A (010)-oriented surface of ordered Sc0.5In0.5N [Pmmn, orthorhombic] (4.6 Å film) was studied in DFT-r2SCAN, where its γ_surf equals 1.08 J/m^2.
A (11-20)-oriented surface of TiWTaC3 [P3m1, trigonal] (4.6 Å film) was studied in DFT-PBEsol, where its γ_surf equals 3.54 J/m^2.
A (010)-oriented surface of PbSn3O8 [Cmmm, orthorhombic] (3.4 Å film) was studied in DFT-PBEsol, where its γ_surf equals 1.35 J/m^2.
Within DFT-r2SCAN, a (110)-oriented surface of ordered PbSn2Se1.5Te1.5 [P2/m, monoclinic] (3.8 Å film) (remark: doubtful: it includes the strain energy of another functional's geometry) is found to have a γ_surf of 0.41 J/m^2.
The (11-20) surface of YNaOS [P3m1] (6.4 Å film) was studied in DFT-PBEsol, where its γ_surf equals 0.47 J/m^2.
A (001)-oriented surface of CrB-type calcium monosilicide (9.7 Å film) was studied in DFT-r2SCAN (remark: doubtful: it includes the strain energy of another functional's geometry), where its γ_surf equals 0.80 J/m^2.
A (11-20)-oriented surface of hexagonal nickel(II) sulfide (3.4 Å film) was studied in DFT (LDA), where its γ_surf equals 0.55 J/m^2.
Within DFT-PBEsol, a (11-20)-oriented surface of Ga2NAs [P3m1, trigonal] (3.6 Å film) is found to have a γ_surf of 0.15 J/m^2.
Within SevenNet-l3i5 (machine-learned potential), the (001) surface of monoclinic HfO2 [P21/c] (10.5 Å film) is found to have a γ_surf of 1.32 J/m^2.
Within DFT-PBEsol, the (111) surface of simple cubic Ge [Pm-3m] (9.2 Å film) is found to have a γ_surf of 0.99 J/m^2. When Ge (Fd-3m) is measured, the surface energy is 1.06 J/m² ((111) face, near liquid nitrogen temperature).
Within DFT-PBE, the (100) surface of LaY3P4 [I4/mmm] (5.8 Å film) is found to have a γ_surf of 0.65 J/m^2.
Within DFT-r2SCAN, a (010)-oriented surface of CoNiGeSi [Pmc21, orthorhombic] (11.6 Å film) is found to have a γ_surf of 2.15 J/m^2.
Within PET-MAD-S 1.6 (machine-learned potential), a (001)-oriented surface of BiPO4 (bismuth phosphate) [Cmcm, orthorhombic] (14.4 Å film) is found to have a γ_surf of 0.41 J/m^2.
Within DFT-r2SCAN, a (11-20)-oriented surface of rhombohedral cadmium metastannate (5.5 Å film) (remark: doubtful: it includes the strain energy of another functional's geometry) is found to have a γ_surf of 1.23 J/m^2.
Within CHGNet 0.3.0 (machine-learned potential), a (010)-oriented surface of ordered Mg0.25Cd0.25Zn0.5O [Amm2, orthorhombic] (11.8 Å film) is found to have a γ_surf of 1.72 J/m^2.
A (110)-oriented surface of CaHF (calcium hydride fluoride) [F-43m, cubic] (5.8 Å film) was studied in DFT-PBE, where its γ_surf equals 0.57 J/m^2.
Within DFT-PBE, the (110) surface of MgTe [F-43m] (16.1 Å film) is found to have a γ_surf of 0.32 J/m^2.
A (001)-oriented surface of HfGeO4 (hafnium germanate) [P2/c, monoclinic] (7.4 Å film) was studied in PET-MAD-S 1.6 (machine-learned potential), where its γ_surf equals 1.25 J/m^2.
A (110)-oriented surface of RuFe2Ni [P4/mmm, tetragonal] (8.4 Å film) was studied in DFT-PBE, where its γ_surf equals 2.02 J/m^2.
A (11-20)-oriented surface of HfWC [P3m1, trigonal] (6.2 Å film) was studied in DFT-PBEsol, where its γ_surf equals 3.27 J/m^2.
A (001)-oriented surface of RbSO2F (rubidium fluorosulfite) [P21/m, monoclinic] (20.4 Å film) was studied in PET-OMat-S (machine-learned potential), where its γ_surf equals 0.07 J/m^2.
A (110)-oriented surface of chalcopyrite copper gallium diselenide [I-42d, tetragonal] (7.9 Å film) was studied in PBE+U (remark: doubtful: it includes the strain energy of another functional's geometry), where its γ_surf equals 0.32 J/m^2.
Within DFT-PBEsol, a (100)-oriented surface of C11b Ti2Pd (7.7 Å film) is found to have a γ_surf of 2.39 J/m^2.
Within DFT (LDA), a (010)-oriented surface of CaZrS3 (calcium zirconium sulfide) [Pnma, orthorhombic] (5.5 Å film) (remark: doubtful: it includes the strain energy of another functional's geometry) is found to have a γ_surf of 1.14 J/m^2.
A (100)-oriented surface of TaWMo [Fmm2, orthorhombic] (7.9 Å film) was studied in PET-OMat-S (machine-learned potential), where its γ_surf equals 3.38 J/m^2.
Within DFT-PBEsol, a (010)-oriented surface of ordered Cd0.5Zn0.5Se0.75Te0.25 [Cm, monoclinic] (10.5 Å film) is found to have a γ_surf of 0.24 J/m^2.
Within DFT-PBEsol, a (10-10)-oriented surface of δ′-niobium nitride (5.1 Å film) is found to have a γ_surf of 2.48 J/m^2.
The (11-20) surface of Ni2Al5 [R-3m] (5.6 Å film) was studied in DFT (LDA), where its γ_surf equals 1.54 J/m^2.
A (10-10)-oriented surface of MgCd2Se3 [P63mc, hexagonal] (7.5 Å film) was studied in DFT-PBE, where its γ_surf equals 0.28 J/m^2.
The (010) surface of Sc2GeHfO7 [Cm] (8.8 Å film) was studied in BLYP (remark: doubtful: it includes the strain energy of another functional's geometry), where its γ_surf equals 0.98 J/m^2.
Within WC, a (100)-oriented surface of C54-titanium disilicide (4.8 Å film) (remark: doubtful: it includes the strain energy of another functional's geometry) is found to have a γ_surf of 2.18 J/m^2.
A (010)-oriented surface of ordered PtGe0.5Si0.5 [Pmc21, orthorhombic] (18.3 Å film) was studied in PET-OMat-S (machine-learned potential), where its γ_surf equals 1.49 J/m^2.